DFT results

Crystal & Symmetry & Case & Method & Remark & Result \\
\hline
one zinc atom incorporated on the titanium sublattice of Ti5Si3 at 3.8 Å below the Si/Ti-terminated (0001) face & - & - & rev-vdW-DF2 & this method missed its lab check on pure metals & substitution energy (Zn taken from solid Zn, Ti returned to solid Ti) 1.57 eV \\
GaN(10-10), with one NH2 on each top Ga and one H on each top N & - & O atom (bonded to N of the surface) of reacted O3 (split into H2NO (with NH2 from the slab, with no bond to the surface) and O2 (on Ga)), coverage 1.01 per nm² & r²SCAN ΔSCF on r²SCAN+rVV10 geometries & its lab check passed, but had no case like this; other products may be lower; less sure, as electrons probably drifted into a level that the hole pulls down & core-level O 1s binding energy (from the vacuum level of the adsorbate-free surface, calibrated to one measured line) 537.02 eV \\
ferroelectric LiNbO3 & R3c, no. 161 & Bi incorporated on the Nb sublattice (Bi_Nb) & r²SCAN with HSE06 band edges & - & zero phonon line (hole capture at charge -2) 2.68 eV; relaxation energy (hole capture at charge -2) 0.75 eV; mean phonon energy (hole capture at charge -2) 79 meV; lower bound on the Huang Rhys factor (hole capture at charge -2) 9.5; classical barrier to nonradiative capture (hole capture at charge -2) 1.24 eV; emission width at 300 K (hole capture at charge -2) 0.60 eV \\
MoN & Pnma, no. 62 & bound He–vacancy pair, with the vacancy on the Mo site,, He adjacent to 6 N and 4 Mo, E_f(vacancy) included, reference states: He gas for the solute, pure Mo for the removed atom & RPBE on rescaled r²SCAN geometries & not checked against measurements; the defect's cell may have distorted, which slightly raises its energy & solution energy (without zero-point energy) 2.08 eV; solution energy (with zero-point energy from r2SCAN) 2.19 eV \\
4H-SiC & - & Cl–B defect pair (Cl_C–B_Si), 4H polytype, charge +1, spin 1/2, on the hexagonal site of C and the quasi-cubic site of Si, about C1 symmetry, nucleus: Cl with 3 Si at 2.20 to 2.48 Å and 1 B at 2.36 Å, part of the defect, 2.48 Å from the atom with the most spin & DD-PBE0 on HSE06 geometries & the sign means little, as η is near 1 & quadrupole coupling eQVzz/h of ³⁵Cl 18.7 MHz \\
clean W(110) surface & - & band of the skeletal bend at N bonded to two C and two W (mixed with the rock of CH3 bonded to N; the highest in wavenumber of 3 such; one mode per cell) at the reacting site after the step SiMe3(NMe2) → SiMe3* + NMe2*, cell covering 1.1 square nanometres & r²SCAN+rVV10 & not checked against measurements; the product may have lower forms & infrared intensity (per cell, field normal to the surface) 0.0 km/mol \\
K adatom on free-standing monolayer black phosphorus & - & - & dielectric-dependent range-separated hybrid r²SCAN & depends on the cell's size; a charge is only barely stable; such values missed their lab check & transition level above valence band (0/-1) 2.01 eV; transition level below conduction band (0/-1) 0.14 eV; transition level relative to the vacuum level (0/-1) -3.74 eV \\
rutile TiO2 & P42/mnm & W on Ti's site, net spin 0 μB at charge +2 and 1 μB at charge +1 & HSE & depends on the cell's size; from an extrapolated curve; such values missed their lab check & relaxation energy (charge +1, from the geometry of charge +2) 0.96 eV; Huang Rhys factor (charge +1, from the geometry of charge +2) 31 \\
TiN(111)/orthorhombic Hf0.5Zr0.5O2/TiN(111) stack & - & Zr atom (bonded to 6 O at 2.08 to 2.40 Å and 1 F at 2.15 Å; bonded to the added F; 2.8 Å into the orthorhombic Hf0.5Zr0.5O2 from the electrode's outer plane that the polarization points towards) at F on O's site (1.1 Å outside the electrode's outer plane that the polarization points towards) in a stack & r²SCAN & one small model of the interface; includes a wider rearrangement of the stack; atoms move off their sites; the stack's own moments are left out & Bader charge of Zr (ground state) 2.59 e; gain of electrons on the atom with a core hole (in the bands within about 1 eV of the Fermi level) 1.22 \\
a C dangling bond (backed by three Si) with B in place of the C near the interface of Al2O3 on 4H-SiC(0001) & - & 1.1 Å into the 4H-SiC from interface 2, the C face, (000-1), of 4H-SiC against Al2O3 & HISS & one site in one model; one charge is only metastable; the same calculation in HSE06 missed its lab check & transition level above valence band of 4H-SiC (+2/+1) -0.10 eV \\
amorphous indium magnesium zinc oxide (In:Mg:Zn = 3:1:2 in atomic ratio) with interstitial hydrogen & - & - & HSE & a learned potential made the glass; not checked against measurements; the RPA puts such levels lower in energy; some of its traps are shallow in r2SCAN, and may ionise in a larger cell & standard deviation over sites of the transition level (+1/-1) 0.28 eV; standard deviation over sites of the transition level (+1/-1, after any downhill hop at each charge) 0.29 eV \\
initially bare Rh(111), after adsorbing 24.1 H per nm² & - & 0.75 nm² cell & RPBE//r²SCAN+rVV10 & a rebuilt layer, which a real surface needn't reach; r2SCAN+rVV10 missed its lab check on level shifts; r2SCAN+rVV10's magnetism here may be an artefact & work function 4.79 eV; change in work function from the unmodified surface -0.20 eV \\
OsAl & Pm-3m & Si migration by the vacancy mechanism, on Al's site, paired with a vacancy of Al & r²SCAN & - & Bader charge of Si (at the transition state) 0.98 e; magnetic moment of Si (at the transition state) 0 μB; relaxation volume (at the transition state) -0.8 Å³; shortest Si-Os distance (at the transition state) 2.51 Å; shortest Si-Al distance (at the transition state) 2.99 Å \\
HfZrO4 & Pc & F on O's site next to La on Hf's site, polar orthorhombic phase, Hf and Zr in alternate (001) planes, charge -1, spin 1/2, on the O site with 1 Hf and 2 Zr at a mean 2.11 Å, about C1 symmetry, nucleus: F with 2 Zr at 2.16 to 2.19 Å and 1 La at 2.44 Å, part of the defect, 2.16 Å from the atom with the most spin & r²SCAN on HSE06 geometries & in a test radical the isotropic part was over 25% off the all-electron value & isotropic ¹⁹F hyperfine coupling a 4.91 MHz; axial ¹⁹F hyperfine coupling b (A∥ = a + 2b) 6.06 MHz \\
borosilicate glass with a 4:15 molar ratio of boron to silicon (model composition Si30B8O72) & - & reaction B-O + H2 → B-H + H-O of one molecule with one B-O bond, at one B–O–B linkage of 130°, 1.38 Å breaking bond selected for a low-energy final state, target B bonded to 3 O, leaving O to 2 B & r²SCAN on r²SCAN+rVV10 geometries & the same calculation in r2SCAN+rVV10 missed its lab check on reaction energies; the glass is a bond-switching model & reaction energy (from the free gas and the empty glass, negative if favourable) 0.44 eV \\
outward C diffusion at Mo(111) & - & initial state: most stable subsurface site down to 2.15 Å, final state: most stable surface site, 1.9 C atoms nm⁻² & r²SCAN+rVV10 + harmonic transition-state theory on rescaled rev-vdW-DF2 geometries and vibrations & the same calculation in rev-vdW-DF2 missed its lab check & log10 of the rate constant in s⁻¹ (200 °C) -3.1; log10 of the rate constant in s⁻¹ (300 °C) -0.3; log10 of the rate constant in s⁻¹ (400 °C) 1.7 \\